{"formula": "monoclinic NbCu2Au15In2 (32-1) surface", "sg": "No. 12", "xc": "r²SCAN", "surface energy γ [J/m²]": 0.9}
{"formula": "orthorhombic Co4Ge3As (210) surface", "sg": "No. 31", "xc": "r²SCAN", "surface energy γ [J/m²]": 1.5}
{"formula": "triclinic Y5V2O12 (1-10) surface", "sg": "No. 2", "xc": "r²SCAN+U", "surface energy γ [J/m²]": 1.2}
{"formula": "monoclinic Ir2SiS3 (20-1) surface", "sg": "No. 7", "xc": "r²SCAN+rVV10", "surface energy γ [J/m²]": 1.5}